First-principles data

r²SCAN run on hexagonal MnInO3 (space group P6_3cm) finished: crystallographic density Dx = 6.29 g cm⁻³, formation energy ΔEcp relative to the most competing phases = -9 meV per atom, cohesive energy = 4.80 eV per atom
r²SCAN run on Sr3Pt (space group P6_322) finished: crystallographic density Dx = 4.48 g cm⁻³, formation energy ΔEcp relative to the most competing phases = -4 meV per atom, cohesive energy = 3.34 eV per atom, density of states at the Fermi energy = 0.42 per eV per atom